With ωB97M-V//ωB97X-D3(BJ), we obtain for gaseous Ti(C5Me5)H3 (name: trihydrido(pentamethylcyclopentadienyl)titanium) a C 2p share of the orbital emptied by vertical ionization of 72 %, a Ti 3d share of the orbital emptied by vertical ionization of 16 %, a H 1s share of the orbital emptied by vertical ionization of 10 % and a root-mean-square radius of the orbital emptied by vertical ionization of 1.9 Å.
Calculations on gaseous Mg(OH)(hfac) (name: (hexafluoroacetylacetonato)(hydroxo)magnesium) with ωB97M-V//ωB97X-D3(BJ) yield a C 2p share of the orbital emptied by vertical ionization of 54 %, a O 2p share of the orbital emptied by vertical ionization of 42 % and a root-mean-square radius of the orbital emptied by vertical ionization of 1.9 Å.